1. WMoC [P-3m1], (10-10) surface, 7.9 Å film: LDA density of states within about 0.2 eV of the Fermi level 0.660 states/eV per atom
2. NpCl4 (neptunium tetrachloride) [I4_1/amd], (110)-oriented surface, 11.6 Å film: PBEsol (remark: doubtful) density of states within about 0.2 eV of the Fermi level 1.391 states/eV per atom, spin polarisation near the Fermi level 100 %
3. V4C3 [R-3m], (10-11) surface, 5.0 Å film: HSE06 density of states within about 0.2 eV of the Fermi level 0.372 states/eV per atom
4. RuPtZnAl [F-43m], (110) surface, 4.2 Å film: r²SCAN+SOC density of states within about 0.2 eV of the Fermi level 0.897 states/eV per atom